Simulation summary

| crystal | theory | remark | ΔE_seg (reference: most stable solute site in bulk Cu, negative = segregation favored) [eV] |
|---|---|---|---|
| Cl diffusion along the Σ19 (331)[1-10] symmetric tilt grain boundary in fcc Cu | r²SCAN | this method missed its lab check | -1.02 |